DFT results

[r2SCAN+rVV10 shifted to the HSE06 gap] C₁₄H₁₆N₂NiO₆ (P2₁/c): RI (long-wavelength limit) = 1.74, high-frequency dielectric constant ε∞ = 3.02, n(589 nm) = 1.77, birefringence Δn at long wavelengths = 0.236, birefringence at a wavelength of 589 nm = 0.257, Abbe no. = 34
[r2SCAN+rVV10 shifted to the HSE06 gap] USr₂Se₄ (Pbam): RI (long-wavelength limit) = 2.28, high-frequency dielectric constant ε∞ = 5.18, n(589 nm) = 2.39, birefringence Δn at long wavelengths = 0.071, birefringence at a wavelength of 589 nm = 0.114, E_onset (direct absorption, α = 1/μm) = 2.79 eV
[r2SCAN shifted to the HSE06 gap] SnZrSi₂O₇ (C2): RI (long-wavelength limit) = 1.95, high-frequency dielectric constant ε∞ = 3.80, n(589 nm) = 2.00, birefringence Δn at long wavelengths = 0.096, birefringence at a wavelength of 589 nm = 0.109, Abbe no. = 26
[r2SCAN shifted to the HSE06 gap] ZnBeGe₂As₄ (I4̄): RI (long-wavelength limit) = 3.35, high-frequency dielectric constant ε∞ = 11.2, n(589 nm) = 4.13, birefringence Δn at long wavelengths = 0.003, birefringence at a wavelength of 589 nm = 0.070, E_onset (direct absorption, α = 1/μm) = 1.66 eV
[r2SCAN+rVV10 shifted to the HSE06 gap] InTe (C2/m): RI (long-wavelength limit) = 3.06, high-frequency dielectric constant ε∞ = 9.39, n(589 nm) = 3.66, birefringence Δn at long wavelengths = 0.129, birefringence at a wavelength of 589 nm = 0.275, E_onset (direct absorption, α = 1/μm) = 1.56 eV
[r2SCAN shifted to the HSE06 gap] NpK₃F₈ (I4/mmm): RI (long-wavelength limit) = 1.50, high-frequency dielectric constant ε∞ = 2.24, n(589 nm) = 1.51, birefringence Δn at long wavelengths = 0.007, birefringence at a wavelength of 589 nm = 0.008, Abbe no. = 49
[r2SCAN+rVV10 shifted to the HSE06 gap] CuPt-ordered In₀.₅Ga₀.₅As: RI (long-wavelength limit) = 3.46, high-frequency dielectric constant ε∞ = 12.0, n(589 nm) = 3.94, birefringence Δn at long wavelengths = 0.061, birefringence at a wavelength of 589 nm = 0.056, E_onset (direct absorption, α = 1/μm) = 0.57 eV
[r2SCAN+rVV10 shifted to the HSE06 gap] Rb3Sr2PaSe6 (C2/m): RI (long-wavelength limit) = 2.13, high-frequency dielectric constant ε∞ = 4.53, n(589 nm) = 2.25, birefringence Δn at long wavelengths = 0.053, birefringence at a wavelength of 589 nm = 0.074, Abbe no. = 11
[r2SCAN shifted to the HSE06 gap] AlTa₃P₆O₂₄ (R3): RI (long-wavelength limit) = 1.70, high-frequency dielectric constant ε∞ = 2.90, n(589 nm) = 1.73, birefringence Δn at long wavelengths = 0.010, birefringence at a wavelength of 589 nm = 0.011, Abbe no. = 37
[r2SCAN+rVV10 shifted to the HSE06 gap] Ga₂CuRbBr₈ (P3̄): RI (long-wavelength limit) = 1.91, high-frequency dielectric constant ε∞ = 3.63, n(589 nm) = 1.96, birefringence Δn at long wavelengths = 0.018, birefringence at a wavelength of 589 nm = 0.022, Abbe no. = 22
[r2SCAN shifted to the HSE06 gap] VAlLa₃S₇ (P6₃): RI (long-wavelength limit) = 2.44, high-frequency dielectric constant ε∞ = 5.97, n(589 nm) = 2.58, birefringence Δn at long wavelengths = 0.005, birefringence at a wavelength of 589 nm = 0.023, E_onset (direct absorption, α = 1/μm) = 2.88 eV
[r2SCAN+rVV10 shifted to the HSE06 gap] NpSrNaBr₆ (P3̄1c): RI (long-wavelength limit) = 1.74, high-frequency dielectric constant ε∞ = 3.02, n(589 nm) = 1.76, birefringence Δn at long wavelengths = 0.028, birefringence at a wavelength of 589 nm = 0.033, Abbe no. = 37
[r2SCAN+rVV10 shifted to the HSE06 gap] Rb3UPu3S8 (R-3m): RI (long-wavelength limit) = 2.21, high-frequency dielectric constant ε∞ = 4.86, n(589 nm) = 2.44, birefringence Δn at long wavelengths = 0.327, birefringence at a wavelength of 589 nm = 0.586, E_onset (direct absorption, α = 1/μm) = 2.28 eV
[r2SCAN shifted to the HSE06 gap] CrRbGeS₃ (P2₁/m): RI (long-wavelength limit) = 2.69, high-frequency dielectric constant ε∞ = 7.24, n(589 nm) = 3.07, birefringence Δn at long wavelengths = 0.617, birefringence at a wavelength of 589 nm = 0.813, E_onset (direct absorption, α = 1/μm) = 1.60 eV
[r2SCAN shifted to the HSE06 gap] Ti₂AmLiO₆ (Pmc2₁): RI (long-wavelength limit) = 2.17, high-frequency dielectric constant ε∞ = 4.71, n(589 nm) = 2.23, birefringence Δn at long wavelengths = 0.080, birefringence at a wavelength of 589 nm = 0.089, Abbe no. = 23
[r2SCAN+rVV10 shifted to the HSE06 gap] LiFrS (P4/nmm): RI (long-wavelength limit) = 2.08, high-frequency dielectric constant ε∞ = 4.34, n(589 nm) = 2.17, birefringence Δn at long wavelengths = 0.006, birefringence at a wavelength of 589 nm = 0.009, Abbe no. = 15
[r2SCAN+rVV10 shifted to the HSE06 gap] CeCl₃F (C2/m): RI (long-wavelength limit) = 2.20, high-frequency dielectric constant ε∞ = 4.85, n(589 nm) = 2.64, birefringence Δn at long wavelengths = 0.226, birefringence at a wavelength of 589 nm = 0.400, E_onset (direct absorption, α = 1/μm) = 2.28 eV
[r2SCAN+rVV10 shifted to the HSE06 gap] SrCaHgAs2 (Cmc21): RI (long-wavelength limit) = 3.30, high-frequency dielectric constant ε∞ = 10.9, n(589 nm) = 3.86, birefringence Δn at long wavelengths = 0.063, birefringence at a wavelength of 589 nm = 0.131, E_onset (direct absorption, α = 1/μm) = 0.98 eV
[r2SCAN+rVV10 shifted to the HSE06 gap] NbSrKSe₄ (P2₁/m): RI (long-wavelength limit) = 2.39, high-frequency dielectric constant ε∞ = 5.70, n(589 nm) = 2.64, birefringence Δn at long wavelengths = 0.089, birefringence at a wavelength of 589 nm = 0.148, E_onset (direct absorption, α = 1/μm) = 2.69 eV
[r2SCAN shifted to the HSE06 gap] Al₂YBa₃O₈ (P2/c): RI (long-wavelength limit) = 1.89, high-frequency dielectric constant ε∞ = 3.59, n(589 nm) = 2.03, birefringence Δn at long wavelengths = 0.243, birefringence at a wavelength of 589 nm = 0.502, E_onset (direct absorption, α = 1/μm) = 2.48 eV
[r2SCAN+rVV10 shifted to the HSE06 gap] CuYS₂ (R3̄m): RI (long-wavelength limit) = 2.23, high-frequency dielectric constant ε∞ = 4.95, n(589 nm) = 2.34, birefringence Δn at long wavelengths = 0.152, birefringence at a wavelength of 589 nm = 0.170, Abbe no. = 14
[r2SCAN+rVV10 shifted to the HSE06 gap] Rb2NaLiTe2 (Ibam): RI (long-wavelength limit) = 2.06, high-frequency dielectric constant ε∞ = 4.24, n(589 nm) = 2.19, birefringence Δn at long wavelengths = 0.010, birefringence at a wavelength of 589 nm = 0.013, Abbe no. = 11
[r2SCAN+rVV10 shifted to the HSE06 gap] tetragonal TlS (I4/mcm): RI (long-wavelength limit) = 2.96, high-frequency dielectric constant ε∞ = 8.77, n(589 nm) = 3.62, birefringence Δn at long wavelengths = 0.199, birefringence at a wavelength of 589 nm = 0.034, E_onset (direct absorption, α = 1/μm) = 1.83 eV
[r2SCAN shifted to the HSE06 gap] Na2PtH6 (Fm-3m): RI (long-wavelength limit) = 1.84, high-frequency dielectric constant ε∞ = 3.40, n(589 nm) = 1.89, Abbe no. = 27, E_onset (direct absorption, α = 1/μm) = 5.45 eV, computed blueshift of the absorption onset from the bandgap = 0.84 eV